Task: estimate the scalar-relativistic ωB97M-V result for an isolated pair of neutral Cl and V atoms (lowest electronic state found, classical scattering by the repulsive part of the potential, by centre-of-mass energy) (remark: not checked against measurements).
Answer: momentum-transfer cross section (at 100 eV) 3.20 Å², momentum-transfer cross section (at 300 eV) 1.89 Å², momentum-transfer cross section (at 1000 eV) 0.919 Å² and momentum-transfer cross section (at 3000 eV) 0.414 Å²

Q: What does scalar-relativistic PBE0 give for a system of two uncharged Be atoms in free space (lowest-energy state found, classical scattering from the repulsive branch, as a function of c.m. collision energy) (remark: not checked against measurements)?
A: The momentum-transfer cross section (at 100 eV) is 0.815 Å², the momentum-transfer cross section (at 300 eV) is 0.326 Å², the momentum-transfer cross section (at 1000 eV) is 0.0938 Å² and the momentum-transfer cross section (at 3000 eV) is 0.0228 Å².

Q: What does scalar-relativistic PBE0 give for an isolated C⁰–S⁰ atom pair (lowest-energy state found, classical scattering from the repulsive branch, as a function of c.m. collision energy) (remark: not checked against measurements; the basis may hold a barely bound electron too tightly)?
A: The momentum-transfer cross section (at 3000 eV) is 0.153 Å².

Task: estimate the scalar-relativistic LDA result for an isolated Li⁰–In⁰ atom pair (lowest-energy state found, classical scattering from the repulsive branch, as a function of c.m. collision energy) (remark: not checked against measurements).
Answer: momentum-transfer cross section (at 100 eV) 2.14 Å², momentum-transfer cross section (at 300 eV) 1.11 Å², momentum-transfer cross section (at 1000 eV) 0.470 Å² and momentum-transfer cross section (at 3000 eV) 0.189 Å²

Q: What does scalar-relativistic r2SCAN give for an isolated Al⁰–V⁰ atom pair (lowest-energy state found, classical scattering from the repulsive branch, as a function of c.m. collision energy) (remark: not checked against measurements)?
A: The momentum-transfer cross section (at 100 eV) is 3.09 Å², the momentum-transfer cross section (at 300 eV) is 1.75 Å², the momentum-transfer cross section (at 1000 eV) is 0.772 Å² and the momentum-transfer cross section (at 3000 eV) is 0.347 Å².

Q: What does scalar-relativistic LDA give for an isolated Ar⁰–Sc⁰ atom pair (lowest-energy state found, classical scattering from the repulsive branch, as a function of c.m. collision energy) (remark: not checked against measurements)?
A: The momentum-transfer cross section (at 100 eV) is 3.50 Å², the momentum-transfer cross section (at 300 eV) is 1.98 Å², the momentum-transfer cross section (at 1000 eV) is 0.932 Å² and the momentum-transfer cross section (at 3000 eV) is 0.411 Å².

Q: What does scalar-relativistic Hartree-Fock give for an isolated He⁰–I⁰ atom pair (lowest-energy state found, classical scattering from the repulsive branch, as a function of c.m. collision energy) (remark: not checked against measurements)?
A: The momentum-transfer cross section (at 100 eV) is 1.93 Å², the momentum-transfer cross section (at 300 eV) is 0.965 Å², the momentum-transfer cross section (at 1000 eV) is 0.379 Å² and the momentum-transfer cross section (at 3000 eV) is 0.141 Å².

Task: estimate the scalar-relativistic PBE0 result for an isolated H⁰–Hg⁰ atom pair (lowest-energy state found, classical scattering from the repulsive branch, as a function of c.m. collision energy) (remark: not checked against measurements).
Answer: momentum-transfer cross section (at 100 eV) 1.23 Å², momentum-transfer cross section (at 300 eV) 0.613 Å², momentum-transfer cross section (at 1000 eV) 0.239 Å² and momentum-transfer cross section (at 3000 eV) 0.0878 Å²